Simulation summary

formula  space group  functional  result
zinc-blende GaAs  F-43m  the study of doping limits (r2SCAN, against HSE06's band edges)  p-type doping limit above the valence-band top -0.92 eV; n-type doping limit below the conduction-band bottom -0.34 eV
Rb2AgTaO4(100)  P4/mmm  r2SCAN  ionization energy 3.1 eV
LiAgF6(01-12)  R-3  r2SCAN+rVV10  semilocal ionisation energy 10.41 eV; semilocal electron affinity 8.64 eV
Ca10(O2)(PO4)6  P-3  r2SCAN  bulk modulus 96 GPa
ZnHfTa2O8  P2  HSE06, of the electrons alone, at long wavelengths  birefringence 0.099; refractive index 2.086
UNF3(10-14)  R-3c  r2SCAN+rVV10  surface energy 0.7 J/m2
Cd2OsO6  P4_2/mnm  r2SCAN  net magnetic moment 0.0 μB/atom
Fe7NiAuB8  Pmmn  r2SCAN  density 8.31 g/cm³; energy above competing phases 29 meV/atom; cohesive energy 5.53 eV/atom; states at Fermi level 0.41 per eV per atom
GeSi9  P-4  r2SCAN  density 2.66 g/cm³; energy above competing phases 3 meV/atom; cohesive energy 4.59 eV/atom
Ta2WC2  Immm  r2SCAN  net magnetic moment 0.0 μB/atom
Hf6Ti3C2N6  P-31m  r2SCAN  volume 12 Å³/atom
Se5S  C2  HSE06  computed least direct gap 1.83 eV; computed band gap with spin-orbit coupling 1.66 eV
Cd2InGaGe2N6  P2_1  r2SCAN  computed band gap 0.9 eV
Bi11Sc12SbO36  P1  r2SCAN  bulk modulus 94 GPa
orthorhombic zinc germanium nitride  -  r2SCAN  shear modulus 104 GPa; Young's modulus 262 GPa
NiCu4Ge  P2_1/m  r2SCAN  volume 12 Å³/atom